Simulation summary

At the r2SCAN+rVV10 level, the etch step (*N)3Si(NH2) + HF(g) + NH3(g) → (*N)2SiF(NH2) + *NH + NH3(g) (HF breaking the Si-N back bond, with NH3 as the proton's relay) on a-Si₃N₄ with 4.3 NH₂/nm² and 4.3 NH/nm² (at the Si that starts bonded to N at 1.73, N at 1.73, N at 1.79 and N at 1.79 Å, whose 1.79 Å bond breaks, 1.16 nm² cell) (remark: not checked against measurements; one patch of a glass that a learned potential made; one site of one small amorphous model; the surface is metastable, as it has a lower form) shows a pre-reaction coadsorption energy of the two molecules (negative values indicate binding) of -1.51 eV.
According to rev-vdW-DF2//r2SCAN+rVV10, the reaction O-H* + GeCl4 + MeNH2 → O-GeCl3* + MeNH2·HCl (first ligand exchange) on α-cristobalite SiO₂(101) at a hydroxyl coverage of 4.9 nm⁻² (one OH per silanol Si) (1.63 nm² cell) (remark: not checked against measurements) has a joint adsorption energy of both molecules before reaction, negative if bound of -1.33 eV, an overall reaction energy ΔE (isolated reactants → isolated products) of -0.42 eV, a reaction energy ΔE at the best site sampled, with reactants and products at infinite separation of -0.52 eV, an energy of reaction with all products still adsorbed, relative to the isolated reactants of -1.74 eV and a desorption energy of the gaseous byproduct of 1.32 eV.
At the rev-vdW-DF2//r2SCAN+rVV10 level, the etch step (*Ge)2(*GeH)Ge(SH) + H2O(g) + H2O(g) → (*Ge)2Ge(OH)(SH) + *GeH2 + H2O(g) (H2O breaking the Ge-Ge dimer bond, with a second H2O as the proton's relay) on germanium (100)-(2×1) whose dimers each hold one SH and one hydrogen, with all SH on the same side of the row (at a site where one Ge atom starts bonded to S at 2.26, Ge at 2.45, Ge at 2.46, Ge at 2.50 Å, 1.28 nm² cell) (remark: not checked against measurements) shows a ΔE_co-ads of the two molecules prior to reaction (negative means binding) of -0.93 eV, an overall reaction energy, separated reactants to separated products of 0.09 eV, an energy of the adsorbed products relative to the separated reactants, before desorption of -0.25 eV and a desorption energy of the product molecule of 0.34 eV.
At the HSE06-D3(BJ)//r2SCAN+rVV10 level, the etch step *Y + *OH + HCl(g) + H2O(g) → *Y-Cl + H2O(g) + H2O(g) (HCl turning OH into H2O, with H2O as the proton's relay) on hydroxylated bixbyite Y2O3(111), with 3.1 bridging OH per nm² (1.94 nm² cell) (remark: not checked against measurements) shows a ΔE_co-ads of the two molecules prior to reaction (negative means binding) of -1.08 eV, an overall reaction energy, separated reactants to separated products of -1.24 eV, an energy of the adsorbed products relative to the separated reactants, before desorption of -2.86 eV and a desorption energy of the two gaseous products together of 1.62 eV.
According to HSE06-D3(BJ)//r2SCAN+rVV10 with a ωB97M-V cluster correction, the etch step (*GeH)(*Si)2Si(OH) + H2O(g) + H2O(g) → (*Si)2Si(OH)2 + *GeH2 + H2O(g) (H2O breaking the Si-Ge dimer bond, with a second H2O as the proton's relay) on H-terminated Si₀.₅Ge₀.₅(100)-(2×1) with one H per dimer atom (at the Si that starts bonded to O at 1.66, Si at 2.35, Si at 2.36 and Ge at 2.47 Å, whose 2.47 Å bond breaks, 1.22 nm² cell) (remark: not checked against measurements; one random arrangement of the alloy) has a pre-reaction coadsorption energy of the two molecules (negative values indicate binding) of -0.81 eV, an overall reaction energy (isolated reactants to isolated products) of -1.06 eV, a reaction energy ΔE_r (free reactants to adsorbed products, desorption excluded) of -1.34 eV and a desorption energy E_des of the volatile product of 0.27 eV.
At the HSE06-D3(BJ)//r2SCAN+rVV10 with a CCSD(T) cluster correction level, the etch step (*Si)2(*SiI)SiI + H2O(g) + H2O(g) → (*Si)2(*SiI)Si(OH) + HI(g) + H2O(g) (H2O replacing I, with a second H2O as the proton's relay) on (2×1)-reconstructed Si(100) surface with each dimer atom capped by a single I (1.18 nm² cell) (remark: not checked against measurements; includes the strain of a crowded layer) shows a pre-reaction coadsorption energy of the two molecules (negative values indicate binding) of -0.54 eV and an overall reaction energy (isolated reactants to isolated products) of 0.11 eV.
At the r2SCAN+rVV10 level, the etch step (*NH)(*O)SiF2 + HF(g) + H2O(g) → (*O)SiF3···*NH2 + H2O(g) (HF adding across the Si-N back bond, with H2O as the proton's relay; once the site has reacted with 1 HF) on non-crystalline Si₂N₂O with functional groups at areal densities of 1.7 nm⁻² (NH₂), 3.4 nm⁻² (OH) and 3.4 nm⁻² (NH) (at the Si that starts bonded to F at 1.58, F at 1.60, O at 1.62 and N at 1.68 Å, 1.18 nm² cell) (remark: not checked against measurements; one patch of a glass that a learned potential made; one site of one small amorphous model; the surface is metastable, as it has a lower form) shows a pre-reaction coadsorption energy of the two molecules (negative values indicate binding) of -1.71 eV.
At the ωB97M-V//r2SCAN+rVV10 level, the etch step *Al + *OH + HF(g) + H2O(g) → *Al-F + H2O(g) + H2O(g) (HF turning OH into H2O, with H2O as the proton's relay) on hydroxylated Al₂O₃(0001) facet (alpha phase, bridge-site OH at 15.3 per nm²) (1.37 nm² cell) (remark: not checked against measurements) shows a ΔE_co-ads of the two molecules prior to reaction (negative means binding) of -1.22 eV and a lowest reaction energy found among the sites, separated reactants to separated products of -0.69 eV.